First-principles data

GaAs model cluster Ga(OH)2(H2O)-AsH2 at the third transition state of its gallium–arsenic bond cleavage by HF in aqueous medium, 1 further explicit water, etchant at 1 mol/L, a path on which the metal first binds the new group; at this point: Ga-As breaks; ωB97M-V/SMD//B3LYP-D4; Wiberg bond index (WBI) for the Ga-As bond to the departing group: 0.08; IAO partial charge of the central Ga: 1.40 e; charge of the departing As atom in the intrinsic atomic orbital basis: 0.13 e